Computed values

Q: What does r2SCAN meta-GGA give for the (10-10) surface of PdNi2 [P-3m1] (4.5 Å film)?
A: The mean nearest-neighbour distance is 2.434 angstrom, the slab thickness d between the centres of the outermost atoms is 3.590 angstrom and the shortest interatomic distance d_min is 2.376 angstrom.

Task: estimate the r2SCAN meta-GGA result for a (0 0 1)-oriented Ti5VRh6 surface [Immm] (18.1 Å thick film).
Answer: mean nearest-neighbour distance 2.574 angstrom, slab thickness d between the centres of the outermost atoms 16.62 angstrom and shortest interatomic distance d_min 2.474 angstrom

Task: estimate the DFT (PBEsol) result for a (010)-oriented slab of W2MoVO8 (ca. 10 Å thick, in the ordered crystal's own setting, outermost O sites occupied by S) (remark: doubtful).
Answer: mean nearest-neighbour distance 1.973 angstrom, thickness between the outermost atoms 10.86 angstrom and separation between a replacement atom and the closest atom in the rest of the thin film 2.287 angstrom

Q: What does DFT (PBEsol) give for a (10-10)-oriented RuCoNi2 surface [R-3m] (5.1 Å thick film)?
A: The mean nearest-neighbour distance is 2.406 angstrom, the slab thickness d between the centres of the outermost atoms is 4.372 angstrom and the shortest interatomic distance d_min is 2.350 angstrom.

Q: What does r2SCAN meta-GGA give for a (1 1 0)-oriented TaRuAu surface [I4mm] (4.7 Å thick film)?
A: The mean nearest-neighbour distance is 2.508 angstrom, the slab thickness d between the centres of the outermost atoms is 2.595 angstrom and the shortest interatomic distance d_min is 2.367 angstrom.

Task: estimate the r2SCAN meta-GGA result for a (10-10)-oriented Cu3Sn2Bi surface [P63/mmc] (7.3 Å thick film).
Answer: mean nearest-neighbour distance 2.553 angstrom, slab thickness d between the centres of the outermost atoms 5.959 angstrom and shortest interatomic distance d_min 2.424 angstrom

Q: What does DFT (PBEsol) give for the (10-10) surface of Fe3Sn [P63/mmc] (9.3 Å film)?
A: The mean nearest-neighbour distance is 2.451 angstrom, the slab thickness d between the centres of the outermost atoms is 7.933 angstrom and the shortest interatomic distance d_min is 2.342 angstrom.

Task: estimate the r2SCAN meta-GGA result for the (11-20) surface of W4Mo3 [R3m] (4.4 Å film).
Answer: mean nearest-neighbour distance 2.581 angstrom, slab thickness d between the centres of the outermost atoms 2.100 angstrom and shortest interatomic distance d_min 2.577 angstrom

Q: What does HSE06 hybrid DFT give for a (0 1 0)-oriented LiCN surface [Pnma] (9.1 Å thick film)?
A: The mean nearest-neighbour distance is 1.448 angstrom, the slab thickness d between the centres of the outermost atoms is 7.405 angstrom and the shortest interatomic distance d_min is 1.160 angstrom.

Task: estimate the r2SCAN meta-GGA result for the (10-10) surface of La3PdGa3Ge2 [P-62m] (12.5 Å film).
Answer: mean nearest-neighbour distance 2.759 angstrom, slab thickness d between the centres of the outermost atoms 11.35 angstrom and shortest interatomic distance d_min 2.589 angstrom

Q: What does r2SCAN meta-GGA give for a (1 1 0)-oriented Sc5Ir4In surface [P4/mmm] (8.8 Å thick film)?
A: The mean nearest-neighbour distance is 2.724 angstrom, the slab thickness d between the centres of the outermost atoms is 7.074 angstrom and the shortest interatomic distance d_min is 2.660 angstrom.

Q: What does HSE06 hybrid DFT give for a (0 0 1)-oriented BiAlO3 surface [Pcca] (14.7 Å thick film)?
A: The mean nearest-neighbour distance is 1.841 angstrom, the slab thickness d between the centres of the outermost atoms is 12.89 angstrom and the shortest interatomic distance d_min is 1.706 angstrom.

Task: estimate the r2SCAN meta-GGA result for a (1 1 0)-oriented MoCo2Al surface [P4/mmm] (7.6 Å thick film).
Answer: mean nearest-neighbour distance 2.430 angstrom, slab thickness d between the centres of the outermost atoms 6.121 angstrom and shortest interatomic distance d_min 2.365 angstrom

Task: estimate the DFT (PBEsol) result for a (001)-oriented slab of FeCoNi (ca. 11 Å thick, in the ordered crystal's own setting, outermost Fe sites occupied by Al).
Answer: mean nearest-neighbour distance 2.397 angstrom, thickness between the outermost atoms 9.926 angstrom and separation between a replacement atom and the closest atom in the rest of the thin film 2.419 angstrom

Q: What does r2SCAN meta-GGA give for a (1 1 0)-oriented Ta4NbMo5 surface [P4/mmm] (9.0 Å thick film)?
A: The mean nearest-neighbour distance is 2.726 angstrom, the slab thickness d between the centres of the outermost atoms is 6.777 angstrom and the shortest interatomic distance d_min is 2.697 angstrom.

Task: estimate the r2SCAN meta-GGA result for a (0001)-oriented Ca4Ga2Al surface [R-3m] (16.7 Å thick film).
Answer: mean nearest-neighbour distance 3.152 angstrom, slab thickness d between the centres of the outermost atoms 14.87 angstrom and shortest interatomic distance d_min 3.116 angstrom